Computed values

ωB97M-V//ωB97X-D3(BJ) gives gaseous Mg(EtCp)2 (name: bis(ethylcyclopentadienyl)magnesium) a cation relaxation energy (E_relaxed − E_neutral geometry) of -0.22 eV.

ωB97M-V//ωB97X-D3(BJ) gives gaseous Ta(NtBu)H2 (name: (tert-butylimido)dihydridotantalum) a cation relaxation energy (E_relaxed − E_neutral geometry) of -0.41 eV.

ωB97M-V//ωB97X-D3(BJ) gives gaseous Cr(acac) (name: (acetylacetonato)chromium) a cation relaxation energy (E_relaxed − E_neutral geometry) of -0.57 eV and an E(anion, optimized) − E(anion, neutral geometry) of -0.24 eV.

ωB97M-V//ωB97X-D3(BJ) gives gaseous Si2Cl6 (name: hexachlorodisilane (HCDS)) a cation relaxation energy (E_relaxed − E_neutral geometry) of -0.79 eV.

ωB97M-V//ωB97X-D3(BJ) predicts that gaseous CoCp(CO)2 (name: dicarbonyl(cyclopentadienyl)cobalt) has a cation relaxation energy (E_relaxed − E_neutral geometry) of -0.51 eV.

ωB97M-V//ωB97X-D3(BJ) gives gaseous RuH (name: ruthenium monohydride) (remark: a ground state's spin is unsure; not a one-electron transition, so may not be a spectrum's first strong band) a cation relaxation energy (E_relaxed − E_neutral geometry) of -0.01 eV.

ωB97M-V//ωB97X-D3(BJ) gives gaseous ZnEt(nBu) (name: butyl(ethyl)zinc) a cation relaxation energy (E_relaxed − E_neutral geometry) of -0.47 eV.

ωB97M-V//ωB97X-D3(BJ) gives gaseous SiH(vinyl) (name: hydrido(vinyl)silicon) a cation relaxation energy (E_relaxed − E_neutral geometry) of -0.44 eV and an E(anion, optimized) − E(anion, neutral geometry) of -0.06 eV.

ωB97M-V//ωB97X-D3(BJ) predicts that gaseous CrOCl4 (name: tetrachlorooxochromium) (remark: spin-contaminated) has a change in cation energy upon geometry optimization from the neutral structure (cation rearranges) of -1.48 eV.

ωB97M-V//ωB97X-D3(BJ) predicts that gaseous P(SH) (name: (sulfanyl)phosphorus) (remark: a ground state's spin is unsure) has a cation relaxation energy (E_relaxed − E_neutral geometry) of -0.15 eV and an E(anion, optimized) − E(anion, neutral geometry) of -0.07 eV.

ωB97M-V//ωB97X-D3(BJ) gives gaseous IrO2(OH)2 (name: dihydroxodioxoiridium) a cation relaxation energy (E_relaxed − E_neutral geometry) of -0.34 eV and an E(anion, optimized) − E(anion, neutral geometry) of -1.02 eV.

ωB97M-V//ωB97X-D3(BJ) predicts that gaseous MoO(OEt) (name: ethoxooxomolybdenum) has a cation relaxation energy (E_relaxed − E_neutral geometry) of -0.15 eV and an E(anion, optimized) − E(anion, neutral geometry) of -0.06 eV.

ωB97M-V//ωB97X-D3(BJ) gives gaseous WOF2 (name: difluorooxotungsten) a cation relaxation energy (E_relaxed − E_neutral geometry) of -0.13 eV and an E(anion, optimized) − E(anion, neutral geometry) of -0.31 eV.

ωB97M-V//ωB97X-D3(BJ) predicts that gaseous RhCp(CO)(N2) (name: carbonyl(cyclopentadienyl)(dinitrogen)rhodium) has a cation relaxation energy (E_relaxed − E_neutral geometry) of -0.31 eV.

ωB97M-V//ωB97X-D3(BJ) gives gaseous TaF5(NCMe) (name: (acetonitrile)pentafluorotantalum) a change in cation energy upon geometry optimization from the neutral structure (cation rearranges) of -1.59 eV.

ωB97M-V//ωB97X-D3(BJ) predicts that gaseous CoCp(NH3) (name: ammine(cyclopentadienyl)cobalt) has a cation relaxation energy (E_relaxed − E_neutral geometry) of -0.02 eV.